When Ca4Au2Se [P21/m] is calculated with r²SCAN, the mean Se-site bond distance (CN = 4) is 2.809 Å.

When Cu2CdSiSe2Te2 [C2] is calculated with r²SCAN, the mean Se-site bond distance (CN = 4) is 2.468 Å.